Compound; Space group; Theory; Average volume per atom [Å^3/atom]
trigonal MnFeSb2; P-3m1, trigonal; DFT (PBE); 18.4